First-principles data

Formula & Case & Theory & Remark & Peak total electron-impact ionisation cross-section [Å²] & Electron energy at the peak of the ionisation cross section [eV] \\
\hline
gaseous W(CO)5(OH2) & name: aquapentacarbonyltungsten & binary-encounter-Bethe (BEB) theory on G0W0 levels//ωB97X-D3(BJ) & not checked against measurements & 24.6 & 84 \\